Calculated properties

ordered Hf0.25Zr0.25Ti0.5O2 [I-4]
functional: PBEsol
hole effective mass (harmonic mean over directions): 1.651 m0

(001)-oriented C49 zirconium disilicide surface, thickness t = 9.1 Å
functional: PBE
workfunction: 4.31 eV
experimental value: ZrSi2 (Cmcm): work function 3.9 eV